Relaxed structures from a DFT study of interstitial H near the interface of Al2O3 on In-terminated InP(001)

They can include metastable forms and reference structures, such as a clean host or a free molecule. Learned potentials proposed many of the starting structures, and made any amorphous part.

A periodic cell (Al58H3In56O98P48, charge -1), relaxed in r2SCAN:
263
Lattice="11.8136 0 0 0 11.8136 0 0.3338 0.4991 31.6408" pbc="T T T"
In 6.391 5.77 0.019
In 0.594 0.041 0.102
In 8.962 3.069 0.127
O 7.886 10.838 0.111
In 2.755 3.284 0.218
In 11.478 6.342 0.188
In 6.049 0.024 0.432
In 3.213 8.81 0.947
In 8.931 9.24 0.94
H 4.469 7.539 1.25
P 4.515 4.695 1.556
P 7.413 1.775 1.682
P 10.268 4.648 1.679
P 1.524 1.716 1.825
P 1.285 7.462 1.83
P 7.333 7.494 1.79
P 10.642 10.804 1.872
P 4.491 10.699 2.015
In 5.894 3.245 3.137
In 3.029 6.1 3.118
In 8.95 0.326 3.198
In 11.806 3.219 3.17
In 8.861 6.101 3.254
In 5.927 9.029 3.295
In 0.047 9.124 3.301
In 2.969 0.353 3.382
P 10.358 1.792 4.747
P 1.539 4.643 4.667
P 7.372 4.646 4.729
P 4.4 7.589 4.733
P 10.355 7.603 4.729
P 7.482 10.579 4.67
P 4.527 1.793 4.768
P 1.543 10.578 4.793
In 0.071 6.134 6.146
In 5.995 0.231 6.16
In 11.833 0.264 6.182
In 2.985 3.218 6.204
In 8.87 3.22 6.219
In 5.92 6.149 6.186
In 3.004 9.098 6.238
In 8.904 9.105 6.186
P 1.516 1.722 7.678
P 7.427 1.71 7.699
P 4.461 4.681 7.696
P 10.388 4.689 7.67
P 1.509 7.614 7.687
P 7.41 7.635 7.666
P 4.501 10.591 7.678
P 10.374 10.584 7.676
In 3 0.245 9.138
In 5.945 3.201 9.148
In 11.85 3.198 9.144
In 8.911 6.172 9.127
In 11.844 9.102 9.139
In 8.912 0.238 9.159
In 2.991 6.152 9.156
In 5.951 9.105 9.156
P 4.467 1.729 10.631
P 10.394 1.712 10.643
P 1.498 4.694 10.633
P 7.438 4.692 10.615
P 4.486 7.606 10.639
P 10.387 7.622 10.643
P 1.5 10.588 10.621
P 7.435 10.572 10.641
In 2.957 9.07 12.05
In 11.853 0.231 12.142
In 5.978 0.274 12.089
In 2.979 3.217 12.077
In 8.926 3.227 12.078
In 11.85 6.149 12.142
In 5.982 6.152 12.127
In 8.903 9.086 12.107
P 4.459 10.549 13.463
P 1.494 1.787 13.581
P 7.456 1.777 13.559
P 4.476 4.66 13.574
P 10.39 4.651 13.631
P 1.51 7.646 13.62
P 7.492 7.589 13.636
P 10.343 10.558 13.613
In 3.028 0.254 14.892
In 2.995 6.122 15.037
In 5.985 9.176 14.95
In 8.91 0.307 15.056
In 5.935 3.182 15.062
In 11.759 9.033 15.112
In 11.835 3.195 15.169
In 8.945 6.081 15.168
P 4.629 1.474 16.441
P 4.609 7.588 16.427
P 1.408 10.745 16.357
P 7.274 10.772 16.455
P 7.419 4.575 16.635
P 1.56 4.701 16.587
P 10.397 1.651 16.658
P 10.488 7.451 16.738
In 2.97 9.123 17.428
In 8.812 9.124 17.529
In 3.033 2.932 17.651
In 6.311 6.433 17.958
In 0.319 0.42 18.174
In 8.828 2.988 18.17
O 1.488 7.95 18.338
In 6.029 0.346 18.448
In 0.474 6.16 18.461
O 7.288 8.11 18.589
O 1.492 2.021 18.775
O 7.757 1.399 19.141
O 4.422 3.301 19.149
H 9.589 4.065 19.29
O 2.658 10.149 19.289
O 8.596 10.247 19.344
O 4.292 0.671 19.747
O 3.334 5.966 19.656
Al 1.295 8.998 19.723
O 5.608 10.239 19.797
O 0.664 4.579 19.904
Al 7.117 9.293 19.91
Al 4.563 4.807 19.992
O 6.037 5.813 19.958
O 11.399 9.334 19.966
O 11.515 11.781 20.1
Al 1.083 2.902 20.235
Al 10.073 10.654 20.314
Al 3.951 10.834 20.311
O 11.693 6.927 20.605
Al 4.343 2.215 20.743
Al 7.918 1.407 20.954
O 11.366 2.458 20.999
O 6.209 2.165 21.12
Al 3.037 6.783 21.133
O 2.23 8.309 21.073
O 2.558 2.912 21.22
O 9.485 0.44 21.326
Al 0.39 5.478 21.39
O 7.118 8.223 21.37
Al 6.156 6.703 21.532
Al 10.932 8.324 21.475
O 4.706 4 21.581
O 9.534 9.523 21.576
O 8.487 3.047 21.697
Al 11.333 0.792 21.8
O 3.149 10.625 21.968
Al 10.213 3.245 22.136
Al 6.649 3.659 22.127
O 2.058 5.626 22.121
O 4.491 6.886 22.122
O 7.255 11.939 22.132
O 4.229 1.144 22.339
O 10.869 4.876 22.397
O 1.203 0.889 22.542
O 6.865 5.426 22.548
Al 3.016 4.056 22.586
O 9.831 7.372 22.613
Al 2.124 9.233 22.602
Al 8.438 8.554 22.66
O 0.305 9.045 22.654
Al 5.902 1.044 22.819
Al 8.905 11.514 23.007
Al 2.809 12.097 23
O 10.802 11.448 23.193
O 10.927 2.279 23.441
O 6.437 2.656 23.573
Al 10.185 6.015 23.652
O 1.563 3.704 23.758
O 2.84 8.085 23.767
O 8.51 9.969 23.834
O 4.099 4.723 23.87
Al 0.992 2.016 23.958
Al 3.772 6.543 23.983
O 7.581 7.691 24.001
Al 11.733 10.209 23.959
O 8.764 1.105 24.151
O 1.755 10.328 24.205
Al 7.143 6.017 24.252
O 8.866 5.183 24.441
O 2.742 1.2 24.543
O 6.091 0.41 24.585
O 11.67 6.343 24.585
Al 7.26 1.722 24.809
O 5.286 6.855 24.826
Al 1.13 5.085 24.868
Al 10.228 1.636 25.109
Al 2.366 8.968 25.231
Al 8.141 8.945 25.268
O 12.016 1.407 25.41
Al 4.989 4.479 25.373
O 6.718 4.741 25.408
O 2.561 5.95 25.372
O 10.966 9.556 25.395
O 6.337 9.557 25.549
O 9.419 7.576 25.736
Al 8.458 4.127 25.899
Al 11.332 7.753 25.868
O 10.165 3.32 25.978
Al 5.382 8.165 26.04
Al 3.65 1.353 26.065
O 4.581 2.906 26.119
Al 6.05 11.219 26.067
O 7.779 2.495 26.24
O 3.701 8.753 26.334
O 1.007 4.261 26.447
O 1.213 8.308 26.362
O 9.691 0.464 26.489
O 4.527 11.774 26.743
O 8.57 9.725 26.859
Al 10.244 10.518 26.872
Al 0.718 0.964 26.998
O 4.465 5.283 26.969
Al 2.587 5.073 27.143
O 11.073 6.525 27.196
Al 9.306 6.636 27.227
O 6.558 7.423 27.194
O 12.04 11.158 27.229
O 2.356 1.429 27.303
Al 11.379 3.58 27.252
O 8.61 5.048 27.435
O 6.905 12.09 27.396
Al 8.39 1.292 27.606
Al 2.572 8.078 27.732
Al 4.785 3.616 27.884
O 11.505 1.978 28.045
O 1.897 6.418 28.101
Al 5.546 6.304 28.224
Al 7.655 8.868 28.215
O 3.048 3.779 28.363
O 10.784 9.423 28.402
O 4.15 7.515 28.47
O 6.07 9.679 28.492
Al 5.351 12.137 28.535
O 4.863 2.048 28.612
O 6.122 4.613 28.621
Al 12.059 6.128 28.573
O 8.826 7.484 28.635
O 8.497 2.683 28.759
O 11.656 4.421 28.823
O 1.982 9.506 28.836
Al 0.397 10.344 28.763
Al 3.039 1.905 28.947
Al 7.848 4.267 28.918
O 9.211 12.14 29.05
O 3.637 11.949 29.332
Al 10.681 1.201 29.448
Al 5.177 8.556 29.471
Al 9.982 8.409 29.669
O 8.44 9.555 29.726
O 11.437 7.11 29.813
O 6.121 7.099 29.876
O 11.811 11.682 29.905
Al 2.99 10.499 29.984
Al 8.039 11.219 30.001
O 6.423 11.994 30.009
O 1.71 2.138 30.143
Al 0.546 3.484 30.197
O 8.086 4.862 30.609
O 4.216 9.418 30.576
O 10.88 2.494 30.717
H 4.257 2.961 30.849
O 1.28 4.732 31.195
O 10.348 8.481 31.413
O 2.154 10.734 31.488

A periodic cell (Al58H3In56O98P48, charge -1), relaxed in r2SCAN:
263
Lattice="11.8136 0 0 0 11.8136 0 0.3338 0.4991 31.6408" pbc="T T T"
In 6.423 5.694 0.023
In 0.529 0.163 0.078
H 4.525 1.535 0.106
O 7.803 10.949 0.137
In 8.988 3.068 0.21
In 2.791 3.414 0.154
In 11.509 6.3 0.165
In 5.836 0.33 0.294
In 8.866 9.314 0.858
In 2.984 9.123 1.02
P 4.595 4.708 1.642
P 10.303 4.68 1.728
P 7.487 1.734 1.752
P 1.632 1.776 1.764
P 1.407 7.412 1.828
P 7.34 7.502 1.76
P 10.669 10.786 1.839
P 4.65 10.624 2.028
In 9.028 0.318 3.212
In 0.063 3.218 3.158
In 6.027 3.26 3.179
In 3.123 6.087 3.223
In 3.066 0.328 3.313
In 8.87 6.131 3.259
In 0.087 9.118 3.279
In 6.012 8.993 3.37
P 4.585 1.786 4.741
P 1.585 4.64 4.689
P 10.405 7.611 4.718
P 7.549 10.58 4.695
P 10.441 1.793 4.754
P 7.445 4.675 4.787
P 4.465 7.595 4.811
P 1.593 10.596 4.756
In 6.041 0.239 6.161
In 0.088 0.265 6.185
In 3.049 3.197 6.201
In 8.953 3.222 6.23
In 0.115 6.146 6.156
In 3.036 9.135 6.248
In 8.97 9.111 6.205
In 5.98 6.141 6.25
P 1.572 1.725 7.691
P 7.481 1.718 7.697
P 4.499 4.667 7.717
P 10.448 4.701 7.69
P 1.551 7.633 7.691
P 7.472 7.65 7.694
P 4.547 10.609 7.691
P 10.434 10.595 7.687
In 8.962 6.176 9.149
In 8.957 0.246 9.164
In 3.049 0.254 9.159
In 5.996 3.196 9.161
In 11.905 3.203 9.156
In 3.029 6.159 9.159
In 5.995 9.119 9.167
In 11.888 9.109 9.158
P 1.539 4.707 10.646
P 7.478 4.699 10.627
P 4.523 7.616 10.642
P 1.541 10.6 10.636
P 4.51 1.739 10.651
P 10.434 1.722 10.65
P 10.428 7.633 10.662
P 7.475 10.587 10.652
In 6.016 0.281 12.106
In 3.017 3.229 12.091
In 8.963 3.233 12.089
In 6.015 6.161 12.133
In 2.993 9.076 12.059
In 8.936 9.097 12.12
In 11.886 0.241 12.153
In 11.886 6.156 12.158
P 4.489 10.558 13.473
P 1.523 1.8 13.591
P 7.487 1.79 13.572
P 4.506 4.677 13.586
P 10.418 4.663 13.642
P 7.516 7.602 13.646
P 1.54 7.66 13.632
P 10.371 10.572 13.624
In 3.052 0.261 14.9
In 3.021 6.135 15.049
In 6.007 9.183 14.966
In 8.934 0.316 15.07
In 5.961 3.195 15.072
In 11.783 9.046 15.124
In 11.856 3.204 15.179
In 8.967 6.094 15.176
P 4.645 1.491 16.447
P 4.621 7.605 16.446
P 1.428 10.76 16.368
P 7.292 10.785 16.465
P 7.44 4.592 16.645
P 1.575 4.719 16.593
P 10.415 1.664 16.669
P 10.502 7.468 16.747
In 2.977 9.135 17.453
In 8.824 9.137 17.548
In 3.038 2.942 17.651
In 6.326 6.445 17.968
In 0.329 0.428 18.189
In 8.843 3.001 18.177
O 1.483 7.973 18.355
In 6.032 0.36 18.453
In 0.483 6.176 18.466
O 7.296 8.126 18.602
O 1.493 2.04 18.778
O 7.761 1.416 19.141
O 4.417 3.329 19.151
H 9.599 4.082 19.297
O 2.643 10.17 19.306
O 8.59 10.265 19.359
O 4.286 0.691 19.744
O 3.319 5.994 19.669
Al 1.28 9.017 19.742
O 5.597 10.255 19.798
O 0.659 4.602 19.909
Al 7.109 9.312 19.919
Al 4.55 4.835 19.998
O 6.026 5.839 19.967
O 11.38 9.352 19.979
O 11.507 11.799 20.11
Al 1.076 2.922 20.235
Al 10.064 10.676 20.329
Al 3.943 10.857 20.32
O 11.688 6.953 20.62
Al 4.338 2.24 20.737
Al 7.914 1.427 20.953
O 11.356 2.48 20.991
O 6.204 2.186 21.114
Al 3.026 6.809 21.148
O 2.219 8.335 21.093
O 2.55 2.933 21.221
O 9.479 0.463 21.334
Al 0.383 5.5 21.397
O 7.104 8.247 21.381
Al 6.146 6.726 21.543
Al 10.915 8.346 21.491
O 4.699 4.021 21.583
O 9.518 9.558 21.603
O 8.477 3.07 21.691
Al 11.315 0.818 21.813
O 3.138 10.647 21.983
Al 10.202 3.266 22.125
Al 6.639 3.68 22.126
O 2.049 5.648 22.133
O 4.481 6.905 22.136
O 7.245 11.949 22.116
O 4.224 1.17 22.324
O 10.858 4.895 22.398
O 1.189 0.907 22.535
Al 3.006 4.073 22.59
O 6.856 5.444 22.553
O 9.805 7.391 22.616
Al 2.108 9.257 22.627
Al 8.416 8.578 22.678
O 0.287 9.065 22.669
Al 5.897 1.064 22.802
Al 8.889 11.521 23.01
Al 2.802 12.136 22.981
O 10.785 11.466 23.212
O 10.909 2.284 23.423
O 6.428 2.671 23.567
Al 10.164 6.031 23.647
O 1.539 3.722 23.747
O 2.83 8.101 23.784
O 4.087 4.734 23.878
O 8.479 9.988 23.859
Al 0.976 2.032 23.953
Al 3.758 6.556 23.989
O 7.555 7.708 24.011
Al 11.712 10.223 23.982
O 8.735 1.118 24.148
O 1.73 10.332 24.233
Al 7.137 6.029 24.259
O 8.853 5.198 24.442
O 2.726 1.235 24.521
O 6.068 0.42 24.556
O 11.643 6.37 24.582
Al 7.231 1.736 24.813
O 5.265 6.855 24.849
Al 1.097 5.106 24.851
Al 10.205 1.636 25.093
Al 2.345 8.971 25.255
Al 8.112 8.956 25.295
O 11.993 1.408 25.393
Al 4.979 4.505 25.386
O 6.71 4.755 25.415
O 2.536 5.954 25.367
O 10.93 9.562 25.409
O 6.304 9.556 25.573
O 9.378 7.59 25.758
Al 8.442 4.135 25.901
Al 11.3 7.767 25.878
Al 3.628 1.374 26.043
O 10.139 3.318 25.96
Al 6.016 11.232 26.03
O 4.585 2.914 26.114
Al 5.359 8.158 26.073
O 7.754 2.505 26.246
O 0.954 4.284 26.422
O 1.185 8.313 26.379
O 3.675 8.74 26.365
O 9.672 0.465 26.479
O 4.5 11.79 26.714
O 8.533 9.73 26.899
Al 10.209 10.522 26.896
Al 0.677 0.961 26.984
O 4.444 5.3 26.988
Al 2.551 5.078 27.113
Al 11.345 3.591 27.238
O 11.038 6.544 27.202
O 6.53 7.42 27.23
O 12.01 11.157 27.231
O 2.322 1.4 27.273
Al 9.27 6.655 27.252
O 6.873 12.098 27.348
O 8.611 5.048 27.446
Al 8.369 1.275 27.59
Al 2.549 8.071 27.755
Al 4.752 3.626 27.887
O 11.487 1.992 28.036
O 1.872 6.411 28.098
O 2.983 3.739 28.252
Al 5.521 6.299 28.26
Al 7.624 8.881 28.273
O 10.758 9.443 28.432
O 4.115 7.514 28.526
Al 5.327 12.152 28.505
O 4.813 2.063 28.637
O 6.132 4.597 28.604
Al 12.031 6.137 28.567
O 6.027 9.644 28.579
O 8.55 2.667 28.747
O 8.801 7.498 28.673
O 11.625 4.43 28.811
Al 0.369 10.371 28.779
Al 2.996 1.899 28.894
Al 7.857 4.24 28.919
O 1.95 9.504 28.86
O 9.181 12.113 29.032
O 3.614 11.92 29.289
Al 10.616 1.237 29.426
Al 5.133 8.528 29.562
Al 9.976 8.418 29.701
O 11.419 7.125 29.809
O 8.423 9.569 29.794
O 6.083 7.065 29.928
O 11.792 11.742 29.889
O 6.403 11.997 29.937
Al 2.985 10.485 29.972
Al 7.998 11.247 30.043
O 1.758 2.222 30.16
Al 0.526 3.528 30.196
H 4.061 4.207 30.384
O 8.098 4.814 30.626
O 10.892 2.494 30.731
O 4.136 9.352 30.7
O 1.157 4.806 31.219
O 10.365 8.498 31.442
O 2.111 10.846 31.446

A periodic cell (Al58H3In56O98P48, net moment 1 μB), relaxed in r2SCAN:
263
Lattice="11.8136 0 0 0 11.8136 0 0.3338 0.4991 31.6408" pbc="T T T"
In 2.539 3.2 0.037
H 4.436 1.522 0.069
O 7.778 10.937 0.13
In 0.412 0.052 0.171
In 8.981 3.045 0.209
In 11.458 6.282 0.15
In 5.787 0.33 0.274
In 8.816 9.291 0.832
In 2.976 9.101 1.005
P 7.466 1.698 1.723
P 10.281 4.661 1.731
P 4.834 4.864 1.71
P 1.553 1.707 1.807
P 1.385 7.388 1.788
P 7.337 7.485 1.801
P 10.613 10.709 1.884
P 4.635 10.609 2.012
In 8.985 0.289 3.223
In 6.086 3.216 3.217
In 11.823 3.197 3.188
In 3.047 6.061 3.213
In 3.066 0.291 3.33
In 8.877 6.107 3.289
In 0.09 9.065 3.302
In 5.977 8.989 3.386
P 4.581 1.771 4.733
P 1.565 4.597 4.69
P 10.403 7.583 4.737
P 7.528 10.549 4.705
P 10.406 1.753 4.761
P 7.458 4.657 4.817
P 4.44 7.547 4.787
P 1.585 10.566 4.756
In 0.075 0.235 6.193
In 6.026 0.217 6.175
In 3.047 3.171 6.213
In 0.109 6.116 6.179
In 8.96 9.088 6.221
In 8.95 3.188 6.266
In 5.964 6.118 6.26
In 3.024 9.098 6.251
P 1.563 1.698 7.684
P 7.465 1.69 7.707
P 4.489 4.645 7.72
P 10.446 4.672 7.702
P 1.544 7.606 7.696
P 7.459 7.625 7.692
P 4.534 10.577 7.683
P 10.425 10.571 7.69
In 3.039 0.227 9.161
In 8.95 0.222 9.176
In 5.986 3.175 9.174
In 11.906 3.175 9.17
In 3.024 6.137 9.172
In 8.953 6.154 9.156
In 5.988 9.098 9.174
In 11.881 9.087 9.166
P 4.5 1.714 10.647
P 1.535 4.685 10.649
P 7.471 4.679 10.627
P 4.519 7.596 10.642
P 1.534 10.578 10.634
P 10.429 1.7 10.651
P 10.42 7.611 10.66
P 7.468 10.564 10.652
In 6.011 0.263 12.109
In 3.015 3.208 12.095
In 8.96 3.215 12.092
In 6.012 6.143 12.139
In 2.99 9.059 12.063
In 8.932 9.077 12.124
In 11.883 0.221 12.159
In 11.882 6.138 12.162
P 4.486 10.542 13.471
P 1.52 1.782 13.589
P 7.483 1.773 13.568
P 10.415 4.646 13.639
P 4.504 4.659 13.582
P 1.536 7.643 13.628
P 7.513 7.585 13.645
P 10.368 10.553 13.621
In 3.052 0.247 14.9
In 3.021 6.122 15.046
In 6.007 9.171 14.966
In 8.934 0.301 15.067
In 5.962 3.181 15.072
In 11.784 9.032 15.124
In 11.856 3.19 15.178
In 8.967 6.078 15.175
P 4.645 1.479 16.444
P 4.621 7.592 16.44
P 1.428 10.748 16.364
P 7.292 10.774 16.461
P 7.44 4.58 16.641
P 1.574 4.709 16.586
P 10.416 1.649 16.663
P 10.501 7.456 16.743
In 2.981 9.126 17.45
In 8.827 9.13 17.544
In 3.041 2.936 17.644
In 6.331 6.44 17.96
In 0.337 0.422 18.184
In 8.848 2.992 18.169
In 6.034 0.356 18.449
O 1.485 7.966 18.351
In 0.48 6.173 18.453
O 7.295 8.123 18.596
O 1.495 2.037 18.774
O 7.762 1.412 19.137
O 4.419 3.329 19.144
H 9.609 4.071 19.287
O 2.645 10.167 19.299
O 8.593 10.261 19.355
O 4.288 0.691 19.742
O 3.328 5.998 19.66
Al 1.281 9.013 19.735
O 5.599 10.256 19.792
O 0.664 4.607 19.902
Al 7.11 9.311 19.91
Al 4.555 4.836 19.987
O 6.032 5.838 19.96
O 11.382 9.354 19.973
O 11.512 11.799 20.106
Al 1.08 2.926 20.227
Al 10.067 10.677 20.32
Al 3.943 10.856 20.312
O 11.696 6.961 20.62
Al 4.338 2.242 20.729
Al 7.919 1.43 20.947
O 11.362 2.482 20.988
O 6.207 2.188 21.11
Al 3.034 6.816 21.136
O 2.224 8.34 21.09
O 2.552 2.939 21.216
O 9.484 0.467 21.33
Al 0.394 5.506 21.389
O 7.112 8.251 21.375
Al 6.152 6.731 21.531
Al 10.922 8.352 21.487
O 4.705 4.027 21.575
O 9.528 9.567 21.605
O 8.482 3.074 21.685
Al 11.322 0.818 21.799
O 3.141 10.655 21.978
Al 10.208 3.272 22.116
Al 6.644 3.687 22.113
O 2.059 5.656 22.128
O 4.488 6.916 22.13
O 7.251 11.959 22.12
O 4.224 1.183 22.323
O 10.869 4.9 22.39
O 1.191 0.914 22.535
O 6.865 5.452 22.543
Al 3.014 4.08 22.579
O 9.813 7.4 22.618
Al 2.114 9.265 22.619
Al 8.422 8.585 22.671
O 0.293 9.075 22.668
Al 5.9 1.079 22.79
Al 8.895 11.528 23.003
Al 2.806 12.143 22.976
O 10.79 11.483 23.218
O 10.913 2.301 23.426
O 6.434 2.687 23.56
Al 10.185 6.035 23.636
O 1.55 3.733 23.75
O 2.835 8.111 23.782
Al 0.977 2.047 23.944
O 4.091 4.748 23.866
O 8.486 9.996 23.854
Al 3.766 6.568 23.967
O 7.554 7.719 24.008
Al 11.721 10.237 23.975
O 8.739 1.121 24.152
Al 7.159 6.034 24.241
O 1.738 10.345 24.232
O 8.869 5.207 24.435
O 2.73 1.245 24.519
O 6.061 0.442 24.555
O 11.66 6.374 24.583
Al 7.236 1.75 24.802
O 5.264 6.853 24.849
Al 1.121 5.113 24.857
Al 10.215 1.644 25.078
Al 2.353 8.984 25.25
Al 8.116 8.969 25.284
O 12.003 1.439 25.401
Al 4.985 4.551 25.374
O 6.721 4.772 25.408
O 2.557 5.962 25.38
O 10.944 9.582 25.411
O 6.306 9.573 25.564
O 9.386 7.609 25.744
Al 8.449 4.145 25.885
Al 11.311 7.782 25.862
Al 3.641 1.404 26.026
O 10.142 3.323 25.954
Al 6.015 11.248 26.021
O 4.581 2.955 26.116
Al 5.363 8.17 26.052
O 7.753 2.518 26.241
O 0.985 4.289 26.438
O 1.195 8.328 26.38
O 3.684 8.754 26.365
O 9.69 0.486 26.487
O 4.503 11.82 26.718
O 8.539 9.743 26.892
Al 10.215 10.536 26.888
Al 0.699 0.984 26.981
O 4.47 5.326 26.995
Al 2.578 5.101 27.127
Al 11.352 3.6 27.213
O 11.044 6.569 27.189
Al 9.277 6.669 27.231
O 6.535 7.451 27.226
O 12.023 11.184 27.238
O 2.338 1.458 27.269
O 6.876 12.108 27.343
O 8.619 5.061 27.428
Al 8.369 1.286 27.575
Al 2.556 8.088 27.751
Al 4.791 3.65 27.876
O 11.53 2.018 28.067
O 1.878 6.426 28.106
O 3.044 3.798 28.328
Al 5.533 6.326 28.254
Al 7.619 8.89 28.253
O 10.758 9.469 28.436
O 4.121 7.531 28.534
Al 5.331 12.166 28.488
O 4.842 2.088 28.639
O 6.15 4.624 28.629
Al 12.031 6.158 28.551
O 6.031 9.68 28.571
O 8.567 2.672 28.739
O 8.802 7.504 28.657
O 11.572 4.458 28.78
Al 0.379 10.382 28.773
Al 3.028 1.926 28.878
Al 7.885 4.252 28.895
O 1.96 9.526 28.86
O 9.169 12.108 29.026
O 3.607 11.959 29.289
Al 10.602 1.226 29.407
Al 5.136 8.563 29.55
Al 9.972 8.424 29.682
O 11.435 7.156 29.794
O 8.413 9.567 29.79
O 6.105 7.109 29.916
O 11.802 11.756 29.895
O 6.392 12.015 29.933
Al 2.982 10.519 29.973
Al 7.979 11.246 30.032
Al 0.441 3.51 30.129
O 1.829 2.328 30.188
O 8.163 4.834 30.598
O 10.87 2.466 30.721
O 4.145 9.392 30.691
H 4.163 4.644 31.055
O 1.047 4.774 31.181
O 10.302 8.448 31.441
O 2.102 10.848 31.454
In 6.922 6.283 31.593
